First-principles data

DFT (r2SCAN) predicts that a neutral vacant scandium site (Va_Sc) in ScTiPd2 [P4/mmm, no. 123] (cell size N_atoms = 32) has a mean radial shift ⟨Δr⟩ of the defect's first neighbours (negative if inward) of 0.008 Å and a largest displacement of a host atom of 0.305 Å.
DFT (r2SCAN) predicts that a neutral Ti vacancy in Ti2TaB6 [P-31m] (54-atom cell) has a mean radial shift ⟨Δr⟩ of the defect's first neighbours (negative if inward) of -0.031 Å and a largest displacement of a host atom of 0.036 Å.
DFT (r2SCAN) predicts that a neutral vacant hafnium site (Va_Hf) (site 3 of 3) in Hf3ZrC2N2 [R3m, no. 160] (cell size N_atoms = 32) has a mean radial shift ⟨Δr⟩ of the defect's first neighbours (negative if inward) of 0.108 Å and a largest displacement of a host atom of 0.125 Å.
DFT (r2SCAN) gives a neutral Pd vacancy (site 1 of 4) in BaCa3Pd8 [P3m1] (36-atom cell) a mean radial shift ⟨Δr⟩ of the defect's first neighbours (negative if inward) of -0.039 Å and a largest displacement of a host atom of 0.055 Å.
DFT (r2SCAN) gives neutral antisite platinum on the gallium sublattice (Pt_Ga) (5-fold site) in La2Pt4ZnGa3 [P-4m2, no. 115] (cell size N_atoms = 30) a mean radial shift ⟨Δr⟩ of the defect's first neighbours (negative if inward) of 0.069 Å and a largest displacement of a host atom of 0.530 Å.
DFT (r2SCAN) predicts that a neutral N vacancy (site 1 of 6) in YSc4InN6 [P3m1] (36-atom cell) has a mean radial shift ⟨Δr⟩ of the defect's first neighbours (negative if inward) of 0.113 Å and a largest displacement of a host atom of 0.118 Å.
DFT (PBEsol) predicts that a neutral Li vacancy (site 2 of 2) in Li2CuAs [P-3m1] (32-atom cell) has a mean radial shift ⟨Δr⟩ of the defect's first neighbours (negative if inward) of -0.105 Å and a largest displacement of a host atom of 0.378 Å.
DFT (PBEsol) predicts that a neutral vacant yttrium site (Va_Y) in YPt2Zn [P4/mmm, no. 123] (cell size N_atoms = 32) has a mean radial shift ⟨Δr⟩ of the defect's first neighbours (negative if inward) of 0.008 Å and a largest displacement of a host atom of 0.480 Å.
DFT (r2SCAN) gives a neutral vacant tin site (Va_Sn) (9-fold site) in Pd2Sn [P-62m, no. 189] (cell size N_atoms = 27) a mean radial shift ⟨Δr⟩ of the defect's first neighbours (negative if inward) of -0.101 Å and a largest displacement of a host atom of 0.177 Å.
DFT (r2SCAN) predicts that a neutral vacant palladium site (Va_Pd) (site 3 of 4) in Pd3Bi [Pmma, no. 51] (cell size N_atoms = 32) has a mean radial shift ⟨Δr⟩ of the defect's first neighbours (negative if inward) of -0.029 Å and a largest displacement of a host atom of 0.087 Å.
hybrid DFT (HSE06) gives a neutral vacant oxygen site (Va_O) (4-fold site) in TiBi2FeO6 [R3, no. 146] (cell size N_atoms = 30) a mean radial shift ⟨Δr⟩ of the defect's first neighbours (negative if inward) of -0.007 Å and a largest displacement of a host atom of 0.436 Å.
DFT (r2SCAN) predicts that neutral antisite molybdenum on the tantalum sublattice (Mo_Ta) in TaMo4Si3 [C2/c, no. 15] (cell size N_atoms = 32) has a mean radial shift ⟨Δr⟩ of the defect's first neighbours (negative if inward) of -0.042 Å and a largest displacement of a host atom of 0.061 Å.
DFT (r2SCAN) gives neutral antisite vanadium on the ruthenium sublattice in V2MoRu [P4/mmm, no. 123] (cell size N_atoms = 32) a mean radial shift ⟨Δr⟩ of the defect's first neighbours (negative if inward) of -0.012 Å and a largest displacement of a host atom of 0.012 Å.
DFT (r2SCAN) predicts that a neutral vacant nitrogen site (Va_N) (site 1 of 3) in Nb5WC3N3 [P3m1, no. 156] (cell size N_atoms = 48) has a mean radial shift ⟨Δr⟩ of the defect's first neighbours (negative if inward) of 0.029 Å and a largest displacement of a host atom of 0.032 Å.
DFT (r2SCAN) predicts that a neutral vacant oxygen site (Va_O) (next to 2 Ti) in Ba3Ti2SnO9 [P-3m1, no. 164] (cell size N_atoms = 30) has a mean radial shift ⟨Δr⟩ of the defect's first neighbours (negative if inward) of 0.152 Å and a largest displacement of a host atom of 0.152 Å.
DFT (r2SCAN) predicts that a neutral vacant rhodium site (Va_Rh) in SrMgRh2Ge2 [P4mm, no. 99] (cell size N_atoms = 24) has a mean radial shift ⟨Δr⟩ of the defect's first neighbours (negative if inward) of -0.187 Å and a largest displacement of a host atom of 0.239 Å.